Q: What does r²SCAN ΔSCF give for Hf on Al's site next to interstitial H in wurtzite AlN (P63mc) (charge 0, atom: Hf with 1 H at 1.85 Å and 4 N at 2.04 to 2.11 Å, part of the defect) (remark: such values missed their lab check, which had only other elements; the frozen core may make Hf's shifts 10 to 20% too large)?
A: The Hf 4f binding energy minus that of hafnium substituting for aluminum in charge state +1 is -0.90 eV, the Hf 4f initial-state CLS vs. Hf_Al (q = +1) is -0.87 eV and the core-hole screening contribution to the Hf 4f binding-energy shift with respect to substitutional Hf_Al with charge +1 is -0.03 eV.

Task: estimate the r²SCAN ΔSCF on HSE06 geometries result for a Hf atom (bonded to 6 O at 2.01 to 2.22 Å; 2.2 Å from the defect's centre; 1.1 Å into the orthorhombic Hf0.5Zr0.5O2 from the interface) at an O vacancy (charge +2; at the interface) in a stack of amorphous Al2O3 with an orthorhombic Hf0.5Zr0.5O2(100) overlayer (remark: atoms' shifts narrowly missed their lab check; one small model of the interface; the alloy is an ordered stand-in; the frozen core made Hf's shifts 21% too large in test molecules).
Answer: Hf 4f binding energy shift with respect to the same atom without the defect 0.83 eV

Task: estimate the PBEsol ΔSCF on HSE06 geometries result for a Hf atom (bonded to 7 O at 2.05 to 2.52 Å; 4.7 Å from the defect's centre; 0.7 Å into the amorphous HfO2 from the interface) at an O vacancy with added H (charge +3; 1.1 Å into the amorphous In3GaZn2O8 from the interface) in a stack of amorphous HfO2/amorphous In3GaZn2O8 heterostructure (remark: atoms' shifts narrowly missed their lab check; one small model of the interface; includes a wider rearrangement of the stack; atoms move off their sites; the passivant doesn't stay bonded at the defect; the frozen core made Hf's shifts 21% too large in test molecules).
Answer: Hf 4f binding energy shift with respect to the same atom without the defect 0.53 eV, initial-state part of the defect-induced Hf 4f BE shift (same atom, with vs. without the defect) 0.54 eV and core-hole screening contribution to the Hf 4f shift with respect to the same atom in the absence of the defect -0.01 eV

Q: What does r²SCAN ΔSCF give for the Hf_Al-N_O complex in rhombohedral LaAlO3 (No. 167) (charge 0, atom: Hf with 1 N at 1.98 Å and 5 O at 2.03 to 2.09 Å, part of the defect) (remark: such values missed their lab check, which had only other elements; the frozen core may make Hf's shifts 10 to 20% too large)?
A: The Hf 4f binding energy minus that of hafnium substituting for aluminum in charge state +1 is -0.85 eV, the Hf 4f initial-state CLS vs. Hf_Al (q = +1) is -0.72 eV and the core-hole screening contribution to the Hf 4f binding-energy shift with respect to substitutional Hf_Al with charge +1 is -0.13 eV.

Task: estimate the HSE06 ΔSCF on r²SCAN geometries result for C on O's site next to Y on Zr's site in HfZrO4 (Pc) (polar orthorhombic phase, Hf and Zr in alternate (001) planes, charge +1, on the O site with 2 Zr at 2.04 to 2.16 Å and 1 Hf at 2.13 Å, atom: Hf with 6 O at 2.01 to 2.27 Å and 1 C at 2.11 Å, 2.1 Å from the defect) (remark: such values missed their lab check, which had only other elements; the frozen core may make Hf's shifts 10 to 20% too large).
Answer: Hf 4f XPS chemical shift relative to the defect-free host -0.65 eV

Q: What does r²SCAN ΔSCF on HSE06 geometries give for a Hf atom (bonded to 8 O at 2.00 to 2.60 Å; 3.4 Å from the defect's centre; 3.0 Å into the amorphous HfO2 from the interface) at an O vacancy with added N (charge +5; 0.3 Å into the amorphous HfO2 from the interface) in a stack of amorphous HfO2 on amorphous InGa3Zn2O8 (remark: atoms' shifts narrowly missed their lab check; one small model of the interface; includes a wider rearrangement of the stack; atoms move off their sites; the frozen core made Hf's shifts 21% too large in test molecules)?
A: The Hf 4f binding energy shift with respect to the same atom without the defect is 0.61 eV.

Task: estimate the r²SCAN ΔSCF result for the C_O-Ti_Hf complex in baddeleyite-type HfO2 (charge -2, on the O site with 4 Hf at 2.14 to 2.25 Å, atom: Hf with 6 O at 2.06 to 2.27 Å and 1 C at 2.17 Å, 2.2 Å from the defect) (remark: such values missed their lab check, which had only other elements; the frozen core may make Hf's shifts 10 to 20% too large).
Answer: Hf 4f XPS chemical shift relative to the defect-free host -1.23 eV, initial-state component of the hafnium 4f XPS chemical shift, referenced to the defect-free host -0.92 eV and screening contribution to the Hf 4f binding-energy shift with respect to the pristine crystal -0.31 eV

Task: estimate the PBEsol ΔSCF on HSE06 geometries result for a Hf atom (bonded to 6 O at 2.06 to 2.30 Å; 2.1 Å from the defect's centre; 4.0 Å into the orthorhombic Hf0.5Zr0.5O2 from the interface) at an O vacancy (charge -2; 4.5 Å into the orthorhombic Hf0.5Zr0.5O2 from the interface) in a stack of orthorhombic Hf0.5Zr0.5O2(100) on amorphous SiO2 (remark: atoms' shifts narrowly missed their lab check; one small model of the interface; the alloy is an ordered stand-in; the frozen core made Hf's shifts 21% too large in test molecules).
Answer: ΔEB(Hf 4f) relative to the mean defect-free o-Hf0.5Zr0.5O2 line -0.93 eV, initial-state effect on the Hf 4f core-level shift relative to the mean Hf 4f line of defect-free orthorhombic Hf0.5Zr0.5O2 -0.36 eV and final-state term of ΔEB(Hf 4f) relative to the mean EB inside defect-free orthorhombic Hf0.5Zr0.5O2 -0.57 eV